Calculated properties

1. pristine Pd(111), Co atom (in C6H5CoO; bonded to 6 C, and to 2 Pd of the surface) of the adsorbed product of the step CoCp(CO)2 → Co(C5H5)(CO)* + CO*, surface coverage 0.95 nm⁻²: r2SCAN+rVV10 (remark: may be in another magnetic state; the product may have lower forms) shortest Co–C bond length 1.82 angstrom, length of the longest cobalt–carbon bond 2.12 angstrom, shortest Co–Pd bond length to the surface 2.50 angstrom, max. Co-Pd bond length (adsorbate-substrate) 2.56 angstrom, vertical offset Δz from the highest non-H atom of the pre-adsorption surface 2.0 angstrom